## isolated slab with 8 metal-atom layers built from bulk P21/c HfO2 in the (101) orientation, 2 H2O(ads) per side per cell, cell area 41 Å²
r2SCAN on r2SCAN+rVV10 geometries results
remark: the same calculation in r2SCAN+rVV10 missed its lab check
surface energy (mean of both faces, relative to the crystal and free H2O at 0 K): 0.33 J/m2
energy change from the bare film (per H2O taken up, negative if favorable): -1.958 eV

## a free-standing (011) film of 4 cation layers cut from polar orthorhombic (Pca21) ZrO2, polar axis c, with 1 × (OH⁻ added on the positive face and H⁺ added on the negative face) per 38 Å² cell
LDA on r2SCAN+rVV10 geometries results
remark: not checked against measurements
surface energy (mean of both faces, relative to the crystal and free H2O at 0 K): 1.11 J/m2
energy relative to the bulk monoclinic (P21/c) phase and free H2O at 0 K: 695.2 meV per cation
energy of the crystal that it was cut from relative to the bulk monoclinic (P21/c) phase: 40.1 meV per cation

## unsupported 8-cation-layer (101) slab cleaved from ferroelectric o-Hf0.5Zr0.5O2 (Pca21), polar axis c, Hf and Zr in alternate planes, at -3% biaxial strain, with 1 × (OH⁻ added on the positive face and H⁺ added on the negative face) per 35 Å² cell
one-shot HSE06 on r2SCAN+rVV10 orbitals and geometries results
remark: not checked against measurements
surface energy (mean of both faces, relative to the equally strained crystal and free H2O at 0 K): 1.07 J/m2
energy relative to the bulk monoclinic (P21/c) phase without strain and free H2O at 0 K: 434.6 meV per cation
energy of the equally strained crystal that it was cut from relative to the bulk monoclinic (P21/c) phase without strain: 144.4 meV per cation

## HfSi(111) [Pnma, orthorhombic], outer planes as cut: Si/Hf/Si/Hf at depths of 0.0/0.7/0.8/1.1 Å, axes: 6.9 × 3.8 × 5.2 Å
optB88-vdW//rev-vdW-DF2 results
remark: not checked against measurements
surface energy: 1.91 J/m2

## a free-standing (001) film of 6 cation layers cut from anatase (I41/amd) TiO2, 2×2 cell, with 3 HCl taken up on each face per 57 Å² cell
PBEsol on r2SCAN+rVV10 geometries results
remark: not checked against measurements
surface energy (mean of both faces, relative to the crystal and free HCl at 0 K): 0.01 J/m2
energy change from the bare film (per HCl taken up, negative if favorable): -1.295 eV

## ZrAl3(112) [I4/mmm, tetragonal], outer planes as cut: AlZr/Al2/AlZr/Al2 at depths of 0.0/0.7/1.3/2.0 Å, axes: 4.0 × 4.0 × 17.3 Å
rev-vdW-DF2 results
remark: not checked against measurements
surface energy (at mid-range chemical potentials): 1.86 J/m2
surface energy (Al-poor limit): 1.81 J/m2
surface energy (Al-rich limit): 1.92 J/m2

## unsupported (010) thin film of β-phase (C2/m) Ga2O3 with a thickness of 10 cation layers, Miller indices referred to a 12.2 × 3.0 × 5.8 Å cell, 7 HF adsorbed per 69 Å² surface cell on each side
LDA on r2SCAN+rVV10 geometries results
remark: not checked against measurements
surface energy (mean of both faces, relative to the crystal and free HF at 0 K): -1.32 J/m2
energy relative to the bulk β (C2/m) phase and free HF at 0 K: -286.0 meV per cation
energy change from the bare film (per HF taken up, negative if favorable): -1.815 eV

## Rh2Si(001) [Pnma, orthorhombic], outer planes as cut: Si/Rh/Rh/Si at depths of 0.0/0.7/1.5/2.1 Å, axes: 5.5 × 3.9 × 7.4 Å
optB88-vdW//rev-vdW-DF2 results
remark: not checked against measurements
surface energy (at mid-range chemical potentials): 2.39 J/m2